Ta3NbO10 (P4mm) by DFT (PBE) => lattice parameter a 5.286 Å, c-axis lattice parameter 9.632 Å, mass per unit volume 4.910 g/cm^3, mean nearest-neighbor separation 1.919 Å
ordered GeS0.25Se0.75 (#6) by rev-vdW-DF2 => lattice parameter a 4.371 Å, b 3.840 Å, c-axis lattice parameter 10.88 Å, mass per unit volume 5.087 g/cm^3, mean nearest-neighbor separation 2.543 Å, conventional unit-cell parameter β 90.35 °